First-principles data

compound  symmetry  system  theory  result
Ga4AsPSb2  R-3m  2 + 2 superlattice  r2SCAN meta-GGA  density of states within about 0.4 eV of the Fermi energy 0.415 states/eV per atom
InAlSb2  P6_3mc, No. 186  -  r2SCAN meta-GGA  ρ_calc 5.303 g/cc; mean nearest-neighbour distance 2.720 Å; cell parameter a 4.380 Å; lattice constant c 14.53 Å; mean In–neighbor distance (6 nearest neighbors) 3.134 Å